1. Cs3NbO8 (I-42m): PBEsol E_f -1.5 eV per atom
2. Ni₂P₂S₃Se₃ (R3, no. 146): rev-vdW-DF2 E_f -0.2 eV per atom
3. AuBiS2 (P3m1): PBEsol E_f 0.0 eV per atom
4. MgYAuCd (F4̄3m, no. 216): LDA (remark: doubtful: it includes the strain energy of another functional's geometry) E_f -0.6 eV per atom
5. Fe₂CoNiB₄ (Pm, no. 6): PBEsol E_f -0.4 eV per atom
6. Al₂CS (R3̄m, no. 166): PBEsol E_f -0.4 eV per atom
7. Ba2Ti2N3F3 (P-4m2): PBE E_f -2.2 eV per atom
8. CoPt₂Cu (P6̄m2, no. 187): PET-OMat-S (machine-learned potential) E_f -0.1 eV per atom